DFT results

hydroxylated α-cristobalite SiO$_2$(101) (single silanols, 4.9 OH/nm²), Ga atom (bonded to 3 C, and to O of the surface) of intact adsorbed Ga(iPr)3, coverage 0.61 per nm² by PBEsol ΔSCF on r²SCAN+rVV10 geometries (remark: its lab check passed, but had no case like this; its calibration, in a metal, may not carry over) => E$_B$(Ga 2p3/2) (adsorbate-free surface E$_{vac}$ = 0, calibrated to one experimental line) 1121.26 eV
bare GaN(10-10), surface Ga atom (bonded to 3 N, and to O of the adsorbate; 0.1 Å below the adsorbate-free surface's top heavy atom) beside adsorbed atomic O, coverage 1.01 per nm² by r²SCAN ΔSCF on r²SCAN+rVV10 geometries (remark: its lab check passed, but had no case like this; its calibration, in a metal, may not carry over) => E$_B$(Ga 2p3/2) (adsorbate-free surface E$_{vac}$ = 0, calibrated to one experimental line) 1122.02 eV
amorphous InGaZnO$_4$ surface with OH at an areal density of 6.9 nm⁻², Ga atom (in C2H5Ga; bonded to C, and to 3 O of the surface) of the adsorbed product of the step O-H* + O-GaEt2* → (O)2GaEt* + C2H6 (earlier: GaEt3 binds at O-H and loses Et as C2H6), coverage 0.86 per nm² by PBEsol ΔSCF on r²SCAN+rVV10 geometries (remark: its lab check passed, but had no case like this; one small patch, and a learned potential made the glass; the surface is metastable, as it has a lower form; its calibration, in a metal, may not carry over; the product may have lower forms) => E$_B$(Ga 2p3/2) (adsorbate-free surface E$_{vac}$ = 0, calibrated to one experimental line) 1121.94 eV
β-Ga$_2$O$_3$ (010) surface without adsorbates, surface Ga atom (bonded to 3 O, and to N of the adsorbate; 0.2 Å below the adsorbate-free surface's top heavy atom; one of 2 alike) beside the adsorbed product of the step Hf(NMe2)4 → Hf(NMe2)3* + NMe2*, coverage 0.73 per nm² by r²SCAN ΔSCF on r²SCAN+rVV10 geometries (remark: its lab check passed, but had no case like this; the surface is metastable, as it has a lower form; its calibration, in a metal, may not carry over; the product may have lower forms) => E$_B$(Ga 2p3/2) (adsorbate-free surface E$_{vac}$ = 0, calibrated to one experimental line) 1123.21 eV
clean Co(0001) surface, Ga atom (in ClGa; bonded to Cl, and to 3 Co of the surface) of reacted GaCl3 (split into ClGa (on Co) and 2 × Cl (on Co)), coverage 1.19 per nm² by RPBE ΔSCF on r²SCAN+rVV10 geometries (remark: its lab check passed, but had no case like this; its calibration, in a metal, may not carry over; other products may be lower) => E$_B$(Ga 2p3/2) (E$_F$ = 0, calibrated to one experimental line) 1116.60 eV
clean TiN(100) surface, Ga atom (in C4H10Ga; bonded to 2 C, and to N and Ti of the surface) of the adsorbed product of the step GaEt3 → GaEt2* + Et*, coverage 0.86 per nm² by PBEsol ΔSCF on r²SCAN+rVV10 geometries (remark: its lab check passed, but had no case like this; its calibration, in a metal, may not carry over; the product may have lower forms) => E$_B$(Ga 2p3/2) (E$_F$ = 0, calibrated to one experimental line) 1116.19 eV
clean In$_{0.5}$Ga$_{0.5}$As(110) surface, surface Ga atom (bonded to 3 As, and to N of the adsorbate; 0.6 Å below the adsorbate-free surface's top heavy atom) beside intact adsorbed N2H4, coverage 0.69 per nm² by r²SCAN ΔSCF on r²SCAN+rVV10 geometries (remark: its lab check passed, but had no case like this; the alloy is an ordered stand-in; its calibration, in a metal, may not carry over) => E$_B$(Ga 2p3/2) (adsorbate-free surface E$_{vac}$ = 0, calibrated to one experimental line) 1121.76 eV
hydroxylated α-Al$_2$O$_3$ (0001) facet with bridge-bonded OH at a surface concentration of 15.3/nm², Ga atom (bonded to 3 Br, and to O of the surface) of intact adsorbed GaBr3, coverage 0.73 per nm² by HSE06 ΔSCF on r²SCAN+rVV10 geometries (remark: its lab check passed, but had no case like this; its calibration, in a metal, may not carry over) => E$_B$(Ga 2p3/2) (adsorbate-free surface E$_{vac}$ = 0, calibrated to one experimental line) 1123.15 eV